First-principles data

crystal & symmetry & functional & result & expt. \\
\hline
Rb5BrF4 & R-3m & r2SCAN meta-GGA & crystallographic density D$_x$ 3.82 g/cm³; energy relative to competing phases 35 meV/atom; crystal binding energy relative to isolated atoms 3.52 eV per atom & - \\
Li$_2$BeSi & No. 194 & DFT (PBE) & crystallographic density D$_x$ 1.53 g/cm³; energy relative to competing phases -7 meV/atom; crystal binding energy relative to isolated atoms 3.08 eV per atom; D(E$_F$) 0.10 per eV per atom & - \\
FeAuSe$_2$ & No. 122 & r2SCAN+rVV10 & crystallographic density D$_x$ 7.37 g/cm³; energy relative to competing phases 113 meV/atom; crystal binding energy relative to isolated atoms 3.68 eV per atom & - \\
Li4SrSb2 & R-3m & r2SCAN meta-GGA & crystallographic density D$_x$ 3.64 g/cm³; energy relative to competing phases -6 meV/atom; crystal binding energy relative to isolated atoms 2.80 eV per atom & - \\
tellurium pentoxide & No. 4 & r2SCAN meta-GGA & crystallographic density D$_x$ 5.58 g/cm³; energy relative to competing phases -7 meV/atom; crystal binding energy relative to isolated atoms 3.68 eV per atom & density 5.69 g/cm³ \\
alpha-titanium nitride bromide & - & rev-vdW-DF2 & crystallographic density D$_x$ 4.28 g/cm³; energy relative to competing phases -28 meV/atom & - \\
LuCo$_2$Si$_2$ & No. 139 & DFT (PBEsol) & crystallographic density D$_x$ 8.44 g/cm³; D(E$_F$) 0.50 per eV per atom & - \\
HfTa$_{15}$O$_{35}$ & No. 38 & r2SCAN meta-GGA & crystallographic density D$_x$ 8.77 g/cm³; energy relative to competing phases 79 meV/atom; crystal binding energy relative to isolated atoms 7.36 eV per atom; D(E$_F$) 0.12 per eV per atom & - \\
RaBa$_3$ & No. 221 & r2SCAN meta-GGA & crystallographic density D$_x$ 3.85 g/cm³; crystal binding energy relative to isolated atoms 1.86 eV per atom; D(E$_F$) 1.14 per eV per atom & - \\
LiLaWH9 & P-6m2 & DFT (PBEsol) & crystallographic density D$_x$ 6.03 g/cm³; D(E$_F$) 0.40 per eV per atom & - \\
HfTi$_3$N$_4$ & No. 221 & r2SCAN meta-GGA & crystallographic density D$_x$ 7.76 g/cm³; energy relative to competing phases 37 meV/atom; crystal binding energy relative to isolated atoms 6.85 eV per atom; D(E$_F$) 0.41 per eV per atom & - \\
PdTl & No. 191 & DFT (PBEsol) & crystallographic density D$_x$ 12.26 g/cm³; D(E$_F$) 0.44 per eV per atom & - \\
Tm$_3$ScTe$_6$ & No. 12 & r2SCAN meta-GGA & crystallographic density D$_x$ 6.64 g/cm³; energy relative to competing phases 3 meV/atom & - \\
In$_3$GaN$_4$ & No. 8 & r2SCAN meta-GGA & crystallographic density D$_x$ 6.74 g/cm³; crystal binding energy relative to isolated atoms 3.84 eV per atom & - \\
α-zirconium chloronitride & - & r2SCAN meta-GGA & crystallographic density D$_x$ 3.78 g/cm³; energy relative to competing phases 40 meV/atom; crystal binding energy relative to isolated atoms 6.01 eV per atom & - \\
LaNi2Sn2 & P4/nmm & r2SCAN meta-GGA & crystallographic density D$_x$ 8.07 g/cm³; energy relative to competing phases -14 meV/atom; crystal binding energy relative to isolated atoms 4.53 eV per atom; D(E$_F$) 0.63 per eV per atom & - \\
RbCu3Br2Cl2 & C2 & r2SCAN meta-GGA & crystallographic density D$_x$ 3.90 g/cm³; energy relative to competing phases 40 meV/atom; crystal binding energy relative to isolated atoms 3.08 eV per atom & - \\
KBa$_2$H$_2$I$_3$ & No. 107 & r2SCAN meta-GGA & crystallographic density D$_x$ 4.15 g/cm³; energy relative to competing phases 30 meV/atom; crystal binding energy relative to isolated atoms 3.15 eV per atom & - \\
triclinic IrI2Cl & P-1 & r2SCAN+rVV10 & crystallographic density D$_x$ 6.81 g/cm³; energy relative to competing phases 11 meV/atom; crystal binding energy relative to isolated atoms 3.33 eV per atom & - \\
Ni$_3$Zn$_5$ & No. 65 & r2SCAN meta-GGA & crystallographic density D$_x$ 8.64 g/cm³; energy relative to competing phases 27 meV/atom; crystal binding energy relative to isolated atoms 2.86 eV per atom; D(E$_F$) 0.42 per eV per atom & - \\
LiSeH & No. 76 & r2SCAN+rVV10 & crystallographic density D$_x$ 2.70 g/cm³; energy relative to competing phases -14 meV/atom; crystal binding energy relative to isolated atoms 2.95 eV per atom & - \\
Sc$_2$NF$_2$ & No. 164 & DFT (PBE) & crystallographic density D$_x$ 3.47 g/cm³; energy relative to competing phases 8 meV/atom; crystal binding energy relative to isolated atoms 6.04 eV per atom; D(E$_F$) 0.25 per eV per atom & - \\
calcium diantimonide & No. 11 & r2SCAN meta-GGA & crystallographic density D$_x$ 5.34 g/cm³; energy relative to competing phases 10 meV/atom; crystal binding energy relative to isolated atoms 3.11 eV per atom; D(E$_F$) 0.17 per eV per atom & - \\
tristrontium diarsenate & No. 166 & r2SCAN meta-GGA & crystallographic density D$_x$ 4.96 g/cm³; energy relative to competing phases -162 meV/atom; crystal binding energy relative to isolated atoms 5.12 eV per atom & - \\